Computed values

formula  symmetry  system  functional  result
orthorhombic ordered In0.2Ga0.2Al0.6P  Imm2  -1% isotropic strain within the (001) plane  HSE06  theoretical band gap 2.14 eV
cubic intermetallic LiZnSn  F-43m  -  PET-OMAD-S (machine-learned potential)  shear modulus (Hill average) 12.25 GPa; Young's modulus (Hill average) 33.49 GPa; elastic constant C11 56.01 GPa; elastic constant C12 34.75 GPa; elastic constant C44 13.47 GPa; Poisson's ratio (Hill average) 0.367
orthorhombic intermetallic Nb2MoAl9  Fmmm  -  BEEF-vdW  volume 15.7 Å³/atom
cubic intermetallic Ta2VMo  Fm-3m  -  BEEF-vdW  bulk modulus 207 GPa
orthorhombic ordered Mg0.5Zn0.5S  Pna21  +0.5% isotropic strain within the (001) plane  r2SCAN  longest distance from Mg to its first shell of neighbours 2.458 Å; strain normal to the (001) plane -0.391 %
cubic ordered VW0.5Mo0.5  Fm-3m  at p = 3 GPa  LDA  density of states within about 0.2 eV of the Fermi level 0.643 states/eV per atom; mean Fermi velocity 6.865 10⁵ m/s
Ba4SiGeS4Se4  Pm  -1.5% uniaxial strain along [010]  PBEsol  energy relative to the unstrained cell 1.217 meV/atom; uniaxial stress, positive in tension -0.956 GPa
orthorhombic ordered K0.25Rb0.25Li0.5I  Amm2  -  r2SCAN  volume 39.0 Å³/atom
MgCd3SeTe3  R3m  -  GAM  elastic Debye temperature 169.2 K
orthorhombic francium cadmium telluride Fr2CdTe2  Ibam  -  rev-vdW-DF2  theoretical band gap 1.44 eV
Cs2SnCl5Br  I4mm  -  r2SCAN  energy of formation -1.76 eV/atom
tetragonal intermetallic Co2NiAl  P4/mmm  at p = 12 GPa  HSE06  net moment 0.78 μB/atom